DFT results

Task: estimate the r²SCAN result for GaCo₄Fe₅ (P4/mmm, #123).
Answer: calculated density 8.27 g/cm^3, decomposition energy (negative if stable) 58 meV/atom, cohesive energy 4.66 eV/atom and D(EF) 0.42 per eV per atom

Q: What does r²SCAN give for HfOsSi (Pnma)?
A: The theoretical band gap is 0.00 eV.

Task: estimate the r²SCAN result for Fe₄Na₃O₈ (R3̄m, #166).
Answer: magnetization M 0.07 μB/atom

Q: What does HSE give for HfFeCsTe₄ (Cm, #8)?
A: The theoretical band gap is 0.92 eV.

Q: What does PBEsol+DMFT at 600 K with a fixed double counting, paramagnetic give for Ni₃GeH (Pm3̄m, #221)?
A: The Eg (DMFT, paramagnetic) is 0.0 eV, the mass renormalisation factor within DMFT is 1.3, the γ_DMFT per f.u. is 12.1 mJ/(mol K²), the largest equal-time local moment along one axis in DMFT is 0.98 μ_B and the largest long-lived local moment along one axis in paramagnetic DMFT is 0.1 μ_B.

Task: estimate the r²SCAN result for Ga₅Li₂ (P4/mmm, #123).
Answer: magnetization M 0.00 μB/atom

Q: What does r2SCAN+rVV10 give for CaAs₂O₆ (P3̄1m, #162)?
A: The magnetization M is 0.00 μB/atom.

Task: estimate the r²SCAN result for ZrLi₂Ge₂O₇ (P1̄, #2).
Answer: magnetization M 0.00 μB/atom

Task: estimate the r²SCAN result for Ga₂CoLi (Fm3̄m, #225).
Answer: average volume per atom 12.2 Å^3/atom

Q: What does r2SCAN+U+rVV10 give for Mn₆Ge₁₁O₂₈ (P1̄, #2)?
A: The formation energy from the elements is -1.93 eV/atom.

Q: What does r²SCAN give for MnZrSb (F4̄3m, #216)?
A: The formation energy from the elements is -0.30 eV/atom.

Task: estimate the r2SCAN+U result for MnSbO4 (I41md) (remark: the magnetic order is undecided).
Answer: maximum atomic magnetic moment μ_max 3.40 μ_B, μ_0M_s 0.71 T, magnitude of the spin polarisation of the Fermi-level density of states 100 % and magnetic energy difference ΔE = E_other − EFM (lowest-energy other order) 2 meV per magnetic atom

Q: What does r2SCAN with spin-orbit coupling, self-consistent give for CrLiK₂Cl₆ (P3̄m1, #164)?
A: The magnetic anisotropy constant K (r²SCAN, self-consistent) is 0.00 MJ/m³.

Q: What does HSE give for BiAgK₂ (Cmcm, #63)?
A: The theoretical band gap is 1.19 eV.

Task: estimate the r²SCAN result for Sn₂GaSr (P4/nmm, #129).
Answer: formation energy from the elements -0.35 eV/atom

Q: What does GGA-PBE give for Ir₃Lu (P6₃/mmc, #194)?
A: The compression modulus is 212 GPa.

Task: estimate the r2SCAN+rVV10 result for In₅Pd₆Li₅ (P1̄, #2).
Answer: average volume per atom 16.2 Å^3/atom

Q: What does r²SCAN give for Al₅Co₃Y₄ (P6̄m2, #187)?
A: The magnetization M is 0.00 μB/atom.

Task: estimate the r2SCAN+rVV10 result for (C₄H₄N₂)(I₂) (P1̄, #2).
Answer: calculated density 2.81 g/cm^3, decomposition energy (negative if stable) 348 meV/atom and cohesive energy 4.30 eV/atom

Q: What does r²SCAN give for cubic ReO₃?
A: The G-modulus is 138 GPa and the modulus of elasticity is 353 GPa.
In the lab, it shows a shear modulus of 110.4 GPa (cubic, 300 K, Hill average from single-crystal elastic constants, ultrasonic pulse).

Task: estimate the GGA-PBE result for Hg₂Ru₄Zr₃Np₃ (P4/mmm, #123).
Answer: magnetization M 0.26 μB/atom

Q: What does r²SCAN give for La4O4(SO4)S (C2)?
A: The formation energy from the elements is -3.08 eV/atom.

Q: What does r²SCAN give for Co₈Ta₃Si₃ (Fm3̄m, #225)?
A: The magnetization M is 0.00 μB/atom.

Q: What does r2SCAN+U+V (U and V by linear response) give for VCrCl₄ (C2/c, #15) (element: V)?
A: The highest r2SCAN+U+V on-site magnetic moment is 3.50 μ_B.